{"formula": "RhW", "sg": "Pmma", "xc": "DFT-HSE06", "remark": "without LO-TO splitting", "maximum zone-center phonon frequency (no LO-TO splitting) [1/cm]": 220}
{"formula": "magnesium telluride", "sg": "R3̄m", "xc": "HSE06+D3", "remark": "without LO-TO splitting", "maximum zone-center phonon frequency (no LO-TO splitting) [1/cm]": 260}